Simulation summary

r2SCAN+rVV10 run on Fe4Cu2Rb4O9 (P-1) finished: total magnetic moment per atom = 0.0 μ_B/atom
r2SCAN run on AgI (P321) finished: total magnetic moment per atom = 0.0 μ_B/atom